Simulation summary

- SnV2O6 in C2/c: r2SCAN ρ_calc 5.159 g/cm^3, average nearest-neighbor distance 1.774 Å, lattice parameter along the a axis 16.24 Å, lattice parameter b 4.621 Å, c-axis lattice parameter 5.441 Å, angle between the a and c axes of the conventional cell 93.06 °
- CoGaAl in P42/mmc, under uniaxial strain of +3% in the [001] direction: HSE06 calculated VBM–CBM gap 0.00 eV
- CoPt2Cu3 in Pmmm, (001) biaxial strain, ε = +0.5%: PBEsol+SOC magnetization M 0.39 Bohr magnetons per atom
- Lu2OS2 in P21/c: PBEsol (remark: doubtful) effective mass of electrons 1.55 m_0